First-principles data

Task: estimate the r2SCAN meta-GGA result for Al7As5InP3 (Cm).
Answer: calculated largest spacing between adjacent energy levels near the Fermi level 1.781 eV and calculated HOMO-LUMO energy gap ΔEHL 1.781 eV

Task: estimate the optB88-vdW result for a neutral N vacancy in Zr3N2 (R-3c) (30-atom cell).
Answer: average DOS within approximately ±0.4 eV of the Fermi level 0.586 states/eV per atom